Simulation summary

PET-OMAD-S (machine-learned potential) run on EuGe2-type calcium disilicide in P3̄m1, (112̄0) surface plane, 15.5 Å slab finished: specific surface energy = 0.75 J/m2
GGA-PBEsol run on MoPtNi in Imm2, (100) surface plane, 6.7 Å slab finished: specific surface energy = 2.93 J/m2
PET-OMat-S (machine-learned potential) run on ThRu₂Ge₂ in I4/mmm, (100) surface plane, 4.2 Å slab finished: specific surface energy = 1.57 J/m2
SCAN run on antifluorite dimagnesium germanide, (111) surface plane, 18.4 Å slab (remark: doubtful: it includes the strain energy of another functional's geometry) finished: specific surface energy = 0.66 J/m2
GGA-PBE run on Ruddlesden–Popper caesium tetrachlorocadmate, (100) surface plane, 10.8 Å slab finished: specific surface energy = 0.13 J/m2
GGA-PBEsol run on WC-type molybdenum monophosphide, (112̄0) surface plane, 8.0 Å slab finished: specific surface energy = 2.74 J/m2
GGA-PBEsol run on NiAs-type zirconium monotelluride, (112̄0) surface plane, 3.7 Å slab (remark: doubtful: it includes the strain energy of another functional's geometry) finished: specific surface energy = 0.95 J/m2
LDA run on Si₃C in R3m, (112̄0) surface plane, 16.5 Å slab (remark: doubtful: it includes the strain energy of another functional's geometry) finished: specific surface energy = 0.95 J/m2
WC run on GaBP₂ in P3m1, (112̄0) surface plane, 8.8 Å slab (remark: doubtful: it includes the strain energy of another functional's geometry) finished: specific surface energy = 0.63 J/m2
GGA-PBE run on CsCl-type cobalt monosilicide in Pm3̄m, (110) surface plane, 7.9 Å slab finished: specific surface energy = 0.91 J/m2
LDA run on indium metal in Im3̄m, (111) surface plane, 7.7 Å slab (remark: doubtful: it includes the strain energy of another functional's geometry) finished: specific surface energy = 0.50 J/m2 [experimental value: In (I4/mmm): mean surface energy = 0.63 J/m² (generally measured just below melting point)]
GGA-PBE run on NbMo in P2/m, (100) surface plane, 9.3 Å slab (remark: doubtful: it includes the strain energy of another functional's geometry) finished: specific surface energy = 2.74 J/m2
r²SCAN+SOC run on NbAlMo in P3m1, (112̄0) surface plane, 6.8 Å slab (remark: doubtful: it includes the strain energy of another functional's geometry) finished: specific surface energy = 2.31 J/m2
GGA-PBE run on MnP-type CrP in Pnma, (001) surface, 5.9 Å film (remark: doubtful) finished: specific surface energy = 2.29 J/m2
CHGNet 0.3.0 (machine-learned potential) run on AuGaSTe in R3m, (112̄0) surface plane, 8.5 Å slab finished: specific surface energy = -0.13 J/m2
PET-OMAD-S (machine-learned potential) run on HfNbCN in R3m, (112̄0) surface plane, 9.6 Å slab finished: specific surface energy = 3.04 J/m2
PET-MAD-S 1.6 (machine-learned potential) run on chalcopyrite CuGaS2 in I-42d, (110) surface, 7.6 Å film finished: specific surface energy = 0.55 J/m2
LDA run on WMoN₂ in Imm2, (100) surface plane, 5.7 Å slab (remark: doubtful: it includes the strain energy of another functional's geometry) finished: specific surface energy = 2.50 J/m2
LAK run on ScGaN₂ in P3m1, (112̄0) surface plane, 6.7 Å slab (remark: doubtful: it includes the strain energy of another functional's geometry) finished: specific surface energy = 1.49 J/m2
GGA-PBE run on PdPtSbI in P3m1, (11-20) surface, 6.3 Å film finished: specific surface energy = 0.32 J/m2
EAM (force field) run on θ-Al₂Cu, (100) surface plane, 6.1 Å slab finished: specific surface energy = 1.28 J/m2
r²SCAN run on RbScO₂ in P6₃/mmc, (112̄0) surface plane, 8.2 Å slab (remark: doubtful: it includes the strain energy of another functional's geometry) finished: specific surface energy = 0.88 J/m2
GGA-PBE run on α-tantalum metal, (110) surface plane, 9.3 Å slab finished: specific surface energy = 2.34 J/m2 [experimental value: Ta (Im-3m): mean surface energy = 2.5 J/m² (solid-vapor, at the melting point)]
PBE+rVV10L run on iridium, (001) surface plane, 9.6 Å slab (remark: doubtful: it includes the strain energy of another functional's geometry) finished: specific surface energy = 3.33 J/m2
r²SCAN run on Au₂AgPd in P6̄m2, (112̄0) surface plane, 7.2 Å slab (remark: doubtful: it includes the strain energy of another functional's geometry) finished: specific surface energy = 1.24 J/m2
MACE-MPA-0 (machine-learned potential) run on wolframite-type scandium orthotantalate in P2/c, (001) surface plane, 10.3 Å slab finished: specific surface energy = 1.24 J/m2
PET-OMat-S+D3(BJ) (machine-learned potential) run on potassium hydride in Fm3̄m, (001) surface plane, 11.2 Å slab finished: specific surface energy = 0.23 J/m2
GGA-PBEsol run on ZrTiSi2 in Pmn21, (100) surface, 3.7 Å film finished: specific surface energy = 2.13 J/m2
GGA-PBEsol run on Ag₅Cl₃Br₂ in Immm, (100) surface plane, 5.9 Å slab finished: specific surface energy = 0.41 J/m2
PBE+D4 run on Ga₄AlAs₅ in I4̄, (100) surface plane, 9.0 Å slab (remark: doubtful: it includes the strain energy of another functional's geometry) finished: specific surface energy = 1.13 J/m2
revPBE run on CuGaOS in P3m1, (112̄0) surface plane, 6.9 Å slab (remark: doubtful: it includes the strain energy of another functional's geometry) finished: specific surface energy = -0.22 J/m2
PW91 run on Al₂PAs in Pmn2₁, (110) surface plane, 6.8 Å slab (remark: doubtful: it includes the strain energy of another functional's geometry) finished: specific surface energy = 0.69 J/m2